| formula | symmetry | case | functional | calculated energy gap [eV] |
|---|---|---|---|---|
| Ta2NbB4 | Immm | using the Ta2VB4 cell parameters | HSE06 | 0.00 |